First-principles data

According to r²SCAN+rVV10, a free-standing (110) film of 4 cation layers cut from rutile (P42/mnm) SnO2 (2×1 cell, with 1 × (O replaced by 2 F) on each face per 43 Å² cell) (remark: not checked against measurements; the k-mesh can miss a band edge) has an electron affinity E_vac − E_C (bulk E_C, avg. of both faces) of 7.34 eV.

At the HSE06 at r²SCAN's lattice level, Si on La's site next to Y on La's site in hexagonal La2O3 [P-3m1] (charge +1, C1 but nearly Cs symmetry, local vibrational mode: the highest of 4, mainly a stretch of O-Si) (remark: its lab check passed, but had no case like this) shows a harmonic vibrational frequency of 887 cm-1.

According to r²SCAN ΔSCF on r²SCAN+rVV10 geometries, a surface Si atom (bonded to O and 2 Si, and to Cl of the adsorbate; 1.5 Å below the adsorbate-free surface's top heavy atom) beside reacted GeCl4 (split into Cl3Ge (on Si) and Cl (on Si)) on Si(100)-(2×1), with one OH and one H on each dimer, and every OH on the same side of the row (coverage 0.85 per nm²) (remark: its lab check passed, but had no case like this; the surface is metastable, as it has a lower form; includes a rearrangement of the slab; other products may be lower) has a binding energy E_b of the silicon 2p3/2 level with respect to the vacuum level of the surface without adsorbates (calibrated to one measured line) of 105.30 eV, a Si 2p3/2 binding energy shift relative to the substrate peak of 1.73 eV, a Si 2p3/2 CLS in the initial-state approximation, relative to the substrate peak of 1.11 eV and a Si 2p3/2 final-state shift vs. the substrate line of 0.62 eV.

According to rev-vdW-DF2, the reaction Mo((CH3)3CN)2(N(CH3)2)2* → Mo(CH3C(CH2)(CH3)N)((CH3)3CN)(N(CH3)2)2* + H* on Mo(321) precovered with 3.0 N(CH3)2 per nm² (1.67 nm² cell) (remark: this method missed its lab check on clean surfaces' barriers; it binds differently on the clean surface) has a ΔE_TS relative to the clean surface (gas-phase reference for both) of 4.01 eV.

According to one-shot HSE06 on r²SCAN+rVV10 orbitals and geometries, an unsupported (110) slab of rutile TiO2 (space group P42/mnm) containing 6 cation layers (2x1 cell, bare film, Ge-doped at 1 Ti sites, cell area 38 Å², dopants in the 2nd cation layer) (remark: not checked against measurements; the k-mesh can miss a band edge) has an ionization energy (IE) on the side nearer the dopant atoms of 8.29 eV and an IE (face away from the dopants) of 8.32 eV.

According to RPBE, Al diffusion along the (21-31) twin boundary in hcp Ru (remark: the same calculation in r2SCAN missed its lab check) has a solute segregation energy from the preferred site in bulk ruthenium (negative for binding) of -0.56 eV.

At the PBEsol (partly with r²SCAN force constants) + T-matrix and Boltzmann transport level, cobalt at the zinc position in zinc monoxide (ZnO) (1×10^20 uncharged defects per cm³, each with 3 unpaired electrons) (remark: the same calculation in r2SCAN missed its lab check; leaves out scattering by the defect's spin or reorientation; the change in the bonds probably reaches beyond the atoms calculated; the longest shear waves are probably too slow; sensitive to a small gap between the defect's levels) shows an average defect scattering rate of 0.5 THz phonons from mass contrast alone of 0.00012 ns⁻¹ and an average defect scattering rate of 1 THz phonons from mass contrast alone of 0.0019 ns⁻¹.

At the r²SCAN level, boron diffusing interstitially in Ta2AlC [P6_3/mmc] (at the rate-limiting saddle point for three-dimensional migration, B adjacent to 2 C and 1 Ta, while at equilibrium B replaces one C and pushes it off its site) shows a lower vibrational energy ħω of B perpendicular to the migration path (host atoms fixed) of 95 meV and a higher vibrational energy ħω of B perpendicular to the migration path (host atoms fixed) of 107 meV.